First-principles data

At the GGA-PBEsol level, PtRh2Ir [I-4m2] shows a C13 of 232.6 GPa, a C33 of 491.3 GPa, a C44 of 205.4 GPa, a Voigt-Reuss-Hill Poisson ratio ν_VRH of 0.272, a speed of sound (longitudinal, polycrystalline) of 5.569 km s⁻¹ and a transverse wave speed c_T in a polycrystalline solid of 3.115 km s⁻¹.
According to GGA-PBEsol, CdZr2N [R3m] has a C13 of 81.51 GPa, a C33 of 209.9 GPa, a C44 of 55.98 GPa, a direction-averaged ω_p of 3.794 eV, an in-plane Drude plasma frequency of 4.054 eV and an intraband plasma energy for polarisation parallel to the c axis of 3.209 eV.
According to HSE, MoNbTiGe [P4mm] has a C13 of 123.4 GPa, a C33 of 351.2 GPa, a C44 of 95.11 GPa, a Voigt-Reuss-Hill Poisson ratio ν_VRH of 0.298, a speed of sound (longitudinal, polycrystalline) of 6.199 km s⁻¹ and a transverse wave speed c_T in a polycrystalline solid of 3.325 km s⁻¹.
According to GGA-PBEsol, RhMnF6 [R-3] (remark: not the ground state) has a C13 of 35.31 GPa, a C33 of 101.7 GPa, a C44 of 14.27 GPa, a maximum atom-resolved spin moment of 3.319 μB, a Voigt-Reuss-Hill Poisson ratio ν_VRH of 0.346 and a speed of sound (longitudinal, polycrystalline) of 3.357 km s⁻¹.